First-principles data

Crystal; Symmetry; System; Functional; Remark; Atomic spin population (Voronoi partitioning) [electrons]
monoclinic HfO2; P21/c; interstitial Ag, charge 0, spin 1/2, about C1 symmetry, nucleus: Hf with 7 O at 2.06 to 2.27 Å and 1 Ag at 2.75 Å, 2.75 Å from the atom with the most spin; DD-PBE0 on HSE06 geometries; this charge is never the stable one; 0.128
4H-SiC; No. 186; Hg_Si, 4H polytype, charge +1, spin 3/2, on the hexagonal site of Si, about C3v symmetry, nucleus: Si with 4 C at 1.86 to 1.88 Å, 1.86 Å from the atom with the most spin, mean of 3 alike, the higher in isotropic coupling's size of 2 such; PBEsol on HSE06 geometries; -; 0.013